Computed values

DFT (r2SCAN) run on In-Ga-O in the amorphous phase (In:Ga at. ratio 1:2), O atom (bonded to 2 In and 1 Ga; to 2 In and 2 Ga without the defect; 2.19 Å from the defect) at an O vacancy (charge +2; the missing O was bonded to 1 In and 2 Ga; nearest metals Ga at 2.0 Å, Ga at 2.1 Å, In at 2.2 Å, Ga at 3.3 Å and Ga at 3.5 Å) (remark: such values missed their lab check; a learned potential made the glass) finished: ¹⁷O quadrupolar coupling constant C_Q = 5.49 MHz, ηQ = 0.41
DFT (r2SCAN) run on In-Zn-O in the amorphous phase (In:Zn at. ratio 2:1), O atom (bonded to 2 In and 1 Zn; 3.69 Å from the defect) at an O vacancy holding one H (charge +1; as H on metal; the missing O was bonded to 2 In and 2 Zn; nearest metals Zn at 2.2 Å, Zn at 2.3 Å, In at 2.3 Å, In at 2.6 Å and In at 3.0 Å) (remark: such values missed their lab check; a learned potential made the glass) finished: ¹⁷O quadrupolar coupling constant C_Q = 4.66 MHz, ηQ = 0.35